First-principles data

Zr6ZnPb2 (No. 189) by r²SCAN -> atomic volume 22.7 Å^3/atom
wurtzite-derived BeSiN2, (110) face by r²SCAN -> VBM depth below vacuum 5.49 eV